Compound & Space group & System & Functional & Remark & Result \\
\hline
(0001) Ir₁₁La₄ surface & No. 164 & - & r²SCAN+rVV10 & - & work function 2.81 eV \\
(101) Zn₄CuNi₃ surface & No. 139 & - & the study of adsorption in HSE06+D4 (starting from r²SCAN's structures) & - & adsorption energy of H by HSE06+D4 -0.73 eV \\
La₁₁Se₈S₈ & No. 81 & - & DFT (r2SCAN) & - & formation energy -2.41 eV per atom \\
SnZnAg₂Te₃S & No. 8 & - & r²SCAN+rVV10 & - & bulk modulus 50 GPa \\
MgLu₂S₄ thiospinel & - & - & DFT (r2SCAN) & - & bulk modulus 70 GPa \\
TiSi₆B₄H₁₆F₂₄ & No. 5 & - & hybrid DFT (HSE06) & - & theoretical least direct gap 4.95 eV \\
Hf2Sb & Pnnm & (010) surface & DFT (r2SCAN) & - & surface energy 1.61 J/m² \\
Mg15ZnS16 & I-43m & - & DFT (r2SCAN) & - & shear modulus 22 GPa; Young's modulus 58 GPa \\
PdTiSi & No. 62 & - & DFT (r2SCAN) & - & shear modulus 94 GPa; Young's modulus 241 GPa \\
MgLi₄Sb₂ & No. 166 & - & hybrid DFT (HSE06) & - & theoretical least direct gap 1.41 eV; density 3.52 g/cm³; energy above competing phases 39 meV/atom \\
In₇ReB₈O₂₄ & No. 2 & - & DFT (r2SCAN) & the magnetic order is undecided & net magnetic moment 0.05 μB per atom \\
(100) RhMg₆ surface & No. 63 & - & DFT (r2SCAN) & - & work function 3.43 eV \\
In₂SrAs₂ & No. 194 & - & DFT (r2SCAN) & - & theoretical band gap 0.00 eV \\
Ta₁₇TiMnLi₁₇O₃₆ & No. 8 & - & DFT (r2SCAN) & - & shear modulus 117 GPa; Young's modulus 288 GPa \\
BiLa₇O₁₂ & No. 148 & - & r²SCAN+rVV10 & - & bulk modulus 119 GPa \\
Ni₃Se₄O₁₅ & No. 63 & - & r²SCAN+U+rVV10 & - & theoretical band gap 2.94 eV \\